Within rev-vdW-DF2, a 2D sheet of PtZrS<sub>2</sub>Se<sub>2</sub> (space group Pm) (2-layer slab) (remark: doubtful) is found to have an ionization energy of 6.0 eV.

Within DFT (PBEsol), a (110) film of MnCoAl2 (about 8 Å thick, with Ga for the outermost Al) is found to have a vacuum work function of 4.8 eV.

The (11-20) surface plane of Sn<sub>2</sub>AuPd (space group P-3m1) (6.2 Å thick) was studied in DFT (LDA), where its calculated VBM–CBM gap equals 0.0 eV.

The P<sub>Te</sub> defect (10-fold site) in K<sub>5</sub>Te<sub>3</sub> (space group P-1) (1 out of 12) was studied in DFT (PBE) (remark: doubtful: the moment doesn't fit the electron count, so bands are partly filled on this k-mesh), where its cell spin magnetic moment equals 2 μB and its max. atomic spin moment m<sub>s</sub> equals 1.203 μB.

Ti3Al2N5 (space group C2/m) was studied in DFT (r2SCAN), where its cell volume per atom equals 9 Å³/atom.

Within DFT (PBEsol), the Zn<sub>In</sub> defect in indium(I) iodide (InI) (space group C2/c) (1 out of 14) is found to have a substitution energy E<sub>sub</sub> of 1.2 eV.

Within PBEsol+D3, the Zn<sub>Ga</sub> defect in a sheet of GaInSSe (1 out of 9) (remark: doubtful: a missing or small moment may come from starting with too little spin, or none) is found to have a cell spin magnetic moment of 0.000 μB and a max. atomic spin moment m<sub>s</sub> of 0.000 μB.

Within DFT (LDA), the (11-20) surface plane of ordered Na<sub>0.5</sub>Li<sub>2.5</sub>P (space group P3m1) (4.3 Å thick) is found to have an ionization energy of 3.0 eV.

Within DFT (PBE), the (11-20) surface plane of NiRu (space group R-3m) (6.6 Å thick) is found to have a vacuum work function of 4.6 eV.

The (100) surface plane of PNbS<sub>4</sub> (space group I-4) (5.6 Å thick) was studied in DFT (PBEsol) (remark: doubtful: the cells may differ in a second way, such as a distortion that only some of them made, so their differences needn't come from the stated change), where its electron affinity (EA) equals 4.7 eV.

In experiments on bulk Ta2O5 (phase not stated), the band gap is 4.2 eV (300 K). The (010) surface plane of tantalum pentoxide (Ta<sub>2</sub>O<sub>5</sub>) (space group Cmmm) (13.0 Å thick) was studied in HSE03, where its calculated VBM–CBM gap equals 2.1 eV.

The (11-20) surface plane of ordered PbS<sub>0.5</sub>Te<sub>0.5</sub> (space group P3m1) (4.3 Å thick) was studied in DFT (PBE) (remark: doubtful: it includes the strain energy of another functional's geometry), where its E<sub>surf</sub> equals 0.2 J m⁻².

FeCoAs2 (space group Pmn21) was studied in DFT (PBE) (remark: doubtful: it includes the strain energy of another functional's geometry), where its ΔE<sub>f</sub> equals -0.2 eV per atom.

Within DFT (PBE), LuYIr6B4 (space group P6/mmm) is found to have a ΔE<sub>f</sub> of -0.7 eV per atom.

The F<sub>O</sub> defect in rutile vanadium dioxide (6.25% F doping) was studied in DFT (PBEsol), where its a-axis length equals 4.544 Å, its lattice parameter c equals 2.832 Å, its average of the 3 shortest interatomic distances from the doping site equals 2.104 Å and its relative variation of the volume per atom equals 1.371 %.

Within DFT (PBEsol), Al<sub>2</sub>GaInS<sub>6</sub> (space group Pm) is found to have a mass per unit volume of 3.135 g/cm3, a mean NN distance of 2.266 Å, an a-axis length of 5.817 Å, a cell parameter along the b axis of 3.668 Å, a lattice parameter c of 10.70 Å and a lattice angle β of the conventional cell of 90.26 °.

NiFeB<sub>2</sub> (space group P2<sub>1</sub>/m) was studied in WC, where its near-Fermi-level density of states (DOS, window half-width ≈ 0.2 eV) equals 0.385 states/eV per atom.

Within DFT (PBE), the (100) surface plane of argutite (germanium dioxide) (15.6 Å thick) is found to have a mean NN distance of 1.882 Å, a slab thickness between the outermost nuclei of 15.41 Å and a shortest nearest-neighbor distance of 1.836 Å.

The I<sub>Se</sub> defect (site 1 of 2) in Zn<sub>3</sub>SSe<sub>2</sub> (space group P6<sub>3</sub>mc) (25% I doping) was studied in DFT (PBE) (remark: doubtful), where its cell spin magnetic moment equals 0.469 μB and its max. atomic spin moment m<sub>s</sub> equals 0.114 μB.

Within DFT (PBE), the (010) surface plane of CuAgO<sub>2</sub> (space group C2/m) (8.5 Å thick) is found to have a near-Fermi-level density of states (DOS, window half-width ≈ 0.2 eV) of 0.659 states/eV per atom.

Within revTPSS, a neutral Si vacancy in Mg2GeSiN4 (space group I-4) (40-atom cell, from the pure elements) (remark: doubtful: it includes the strain energy of another functional's geometry) is found to have an E<sub>f</sub> of 11.4 eV.

The (010) surface of monoclinic LiYO2 (space group P21/c) (15.2 Å film) was studied in DFT (PBEsol), where its electron affinity (EA) equals 1.5 eV.

Within DFT (PBE), the (11-20) surface of Hf2PtNiGe2 (space group R3m) (8.4 Å film) (remark: doubtful: it includes the strain energy of another functional's geometry) is found to have an E<sub>surf</sub> of 2.0 J m⁻².

In<sub>7</sub>AlTe<sub>2</sub>Se<sub>3</sub>S<sub>3</sub> (space group P3m1) was studied in PBE+D3(BJ)+SOC, where its calculated VBM–CBM gap equals 0.0 eV.